Simulation summary

| Crystal | System | Theory | Remark | N-Ga bond length (min) [angstrom] | Longest N–Ga bond length [angstrom] | Surface–adsorbate N–Si bond length [angstrom] |
|---|---|---|---|---|---|---|
| bare GaN(10-10) | surface N atom (bonded to 3 Ga, and to Si of the adsorbate; 0.2 Å above the adsorbate-free surface's top heavy atom) beside reacted SiMe3Cl (split into C2H6ClSi (on Ga and N) and CH3 (on Ga)), coverage 1.01 per nm² | r2SCAN+rVV10 | other products may be lower | 2.00 | 2.07 | 1.73 |